Calculated properties

compound & symmetry & case & method & specific surface energy [J/m^2] \\
\hline
orthorhombic NiPd$_{5}$GeSi$_{2}$(010) surface & Amm2 & 16.9 Å film & PBEsol & 1.7 \\